LAK gives Nb5B6 (Cmmm) (in the setting with a < b) (remark: not checked against measurements) a resistivity–mean free path product for transport along a, constant-λ approximation of 11.6 ×10⁻¹⁶ Ω m², a ρλ along the b axis at constant λ of 12.5 ×10⁻¹⁶ Ω m², a ρ₀λ product along c (constant mean free path approximation) of 13.9 ×10⁻¹⁶ Ω m² and a direction-averaged ρ₀λ product (constant mean free path approximation) of 12.6 ×10⁻¹⁶ Ω m².